{"formula": "Ga5Al3As8", "sg": "R3m", "case": "R3m order with 12% unlike pairs", "xc": "WC", "remark": "doubtful: it includes the strain energy of another functional's geometry", "enthalpy of formation [eV/atom]": -0.4}
{"formula": "AlLiSe2", "sg": "Aem2, No. 39", "xc": "PET-MAD-S 1.6 (machine-learned potential)", "enthalpy of formation [eV/atom]": -1.2}
{"formula": "SnZn2SiAs4", "sg": "I-4, No. 82", "xc": "WC", "enthalpy of formation [eV/atom]": -0.1}
{"formula": "Co4CaSrO4", "sg": "I422, No. 97", "xc": "r2SCAN+rVV10", "enthalpy of formation [eV/atom]": -0.9}
{"formula": "Y3P2Bi", "sg": "P-3m1, No. 164", "xc": "r²SCAN", "enthalpy of formation [eV/atom]": -1.6}
{"formula": "AlAgRu3Ta3", "sg": "Pmm2, No. 25", "xc": "HSE06", "enthalpy of formation [eV/atom]": -0.1}
{"formula": "K6H2ClF3", "sg": "Cm, No. 8", "xc": "r2SCAN+D3(BJ)", "enthalpy of formation [eV/atom]": -1.9}
{"formula": "Mn12Si5", "sg": "R32, No. 155", "xc": "PET-OMat-S (machine-learned potential)", "enthalpy of formation [eV/atom]": -0.3}